DFT results

We ran PET-OMat-S (machine-learned potential) on AgAlSSe in I212121, #24 (remark: doubtful: the cell and its end members may not have kept one structure) and found that its ΔE_mix vs. I-42d AgAlS2 and I-42d AgAlSe2 is 5.194 meV atom⁻¹.